crystal	case	method	remark	result
bare Mo(110)	band of the symmetric stretch of H bonded to Mo and Si (mixed with the antisymmetric stretch of H bonded to Mo and Si; 2 modes per cell) at the reacting site before the step Cl* + SiH3* → SiH3Cl (earlier: SiH3Cl dissociates at its bond to Cl), 1.1 nm² cell	r²SCAN+rVV10	such values missed their lab check in r2SCAN+rVV10	harmonic wave number of the lowest-energy mode in the band 1526 cm⁻¹; highest harmonic frequency in the band 1541 cm⁻¹
α-cristobalite SiO2(101) with 4.9 single silanols per nm²	band of the antisymmetric deformation of CH3 bonded to N (12 modes per cell) at the reacting site after the step Hf-O-H* + Hf(NMe2)4 → Hf-O-Hf(NMe2)3* + HNMe2 (earlier: HfCl4 binds at O-H and loses Cl as HCl, then H2O replaces the grafted group's Cl with OH, releasing HCl (three times)), 1.6 nm² cell	r²SCAN+rVV10	such values missed their lab check in r2SCAN+rVV10; the product may have lower forms	harmonic wave number of the lowest-energy mode in the band 1446 cm⁻¹; highest harmonic frequency in the band 1514 cm⁻¹
bare GaN(10-10) surface	band of the symmetric C-H stretch of CH3 bonded to N (2 modes per cell) at the reacting site after the step SiMe3(NMe2) → SiMe3* + NMe2*, simulation cell of 1.0 nm²	r²SCAN+rVV10	the product may have lower forms	harmonic wave number of the lowest-energy mode in the band 2915 cm⁻¹; highest harmonic frequency in the band 2924 cm⁻¹; harmonic vibrational wavenumber for light polarised along the surface normal 2924 cm⁻¹; harmonic vibrational frequency (E ∥ surface) 2916 cm⁻¹
zincblende ZnS(110) surface with one H2S adsorbed per surface Zn atom and 1/3 of the molecules dissociated to SH + H	band of the rock of CH3 bonded to Si (the highest in wavenumber of 3 such; 3 modes per cell) at the reacting site after the step S-H* + SiMe3(NMe2) → S-SiMe3* + HNMe2, simulation cell of 1.2 nm²	r²SCAN+rVV10	the product may have lower forms	harmonic wave number of the lowest-energy mode in the band 850 cm⁻¹; highest harmonic frequency in the band 869 cm⁻¹
amorphous HfO2 with 6.7 OH per nm²	band of the symmetric C-H stretch of CH3 bonded to Si (3 modes per cell) at the reacting site after the step O-H* + SiMe3(NMe2) → O-SiMe3* + HNMe2, 1.2 nm² cell	r²SCAN+rVV10	such values missed their lab check in r2SCAN+rVV10; one small patch, and a learned potential made the glass; the product may have lower forms	harmonic wave number of the lowest-energy mode in the band 2994 cm⁻¹; highest harmonic frequency in the band 3009 cm⁻¹
InGaZnO4 (amorphous, surface OH: 6.9 nm⁻²)	band of the symmetric C-H stretch of CH3 bonded to Sn (3 modes per cell) at the reacting site before the step O-SnMe3* + H2O → O-SnMe2(OH)* + CH4 (earlier: SnMe4 binds at O-H and loses Me as CH4), simulation cell of 1.2 nm²	r²SCAN+rVV10	such values missed their lab check in r2SCAN+rVV10; one small patch, and a learned potential made the glass	harmonic wave number of the lowest-energy mode in the band 3018 cm⁻¹; highest harmonic frequency in the band 3027 cm⁻¹; harmonic vibrational wavenumber for light polarised along the surface normal 3020 cm⁻¹; harmonic vibrational frequency (E ∥ surface) 3025 cm⁻¹
(0001)-oriented β-Si3N4 with 6.0 NH2 and 6.0 NH surface species per nm²	band of the Si-N stretch of NH2 bonded to Si (3 modes per cell) at the reacting site before the step N-H* + Si(nPr)Cl3 → N-Si(nPr)Cl2* + HCl, simulation cell of 1.5 nm²	r²SCAN+rVV10	such values missed their lab check in r2SCAN+rVV10	harmonic wave number of the lowest-energy mode in the band 825 cm⁻¹; highest harmonic frequency in the band 846 cm⁻¹; harmonic vibrational wavenumber for light polarised along the surface normal 846 cm⁻¹; harmonic vibrational frequency (E ∥ surface) 829 cm⁻¹
hydroxylated α-Al2O3(0001), with 15.3 bridging OH per nm²	band of the O-H stretch of weakly hydrogen-bonded OH bonded to two Al (3 modes per cell) at the reacting site after the step O-H* + HfBr4 → O-HfBr3* + HBr, 1.4 nm² cell	r²SCAN+rVV10	such values missed their lab check in r2SCAN+rVV10; the product may have lower forms	harmonic wave number of the lowest-energy mode in the band 3678 cm⁻¹; highest harmonic frequency in the band 3716 cm⁻¹; harmonic vibrational wavenumber for light polarised along the surface normal 3698 cm⁻¹; harmonic vibrational frequency (E ∥ surface) 3691 cm⁻¹
bare GaAs(110) surface	band of the antisymmetric C-H stretch of CH3 bonded to N (the higher in wavenumber of 2 such; 2 modes per cell) at the reacting site after the step SiMe3(NMe2) → SiMe3* + NMe2*, simulation cell of 1.4 nm²	r²SCAN+rVV10	the product may have lower forms	harmonic wave number of the lowest-energy mode in the band 3053 cm⁻¹; highest harmonic frequency in the band 3061 cm⁻¹
Ir(111) with fcc-site O at one-quarter-monolayer coverage in a (2×2) arrangement	band of the symmetric C-H stretch of CH3 bonded to Pt (3 modes per cell) at the reacting site after the step Pt(MeCp)Me3 → C9H15Pt* + H* (Pt(MeCp)Me3 dissociates at a C-H bond of the ring's methyl), simulation cell of 1.0 nm²	r²SCAN+rVV10	such values missed their lab check in r2SCAN+rVV10; the product may have lower forms	harmonic wave number of the lowest-energy mode in the band 2998 cm⁻¹; highest harmonic frequency in the band 3024 cm⁻¹
clean Al(111) surface	band of the skeletal bend at C bonded to O and Ru (mixed with the symmetric Ru-C stretch of C bonded to O and Ru; skeletal bend at Ru bonded to three Al and six C; the highest in wavenumber of 3 such; 2 modes per cell) at the reacting site after the step Ru(dmbd)(CO)3 → Ru(dmbd)(CO)2* + CO* (dmbd = 2,3-dimethylbutadiene), simulation cell of 1.1 nm²	r²SCAN+rVV10	such values missed their lab check in r2SCAN+rVV10; the product may have lower forms	harmonic wave number of the lowest-energy mode in the band 513 cm⁻¹; highest harmonic frequency in the band 530 cm⁻¹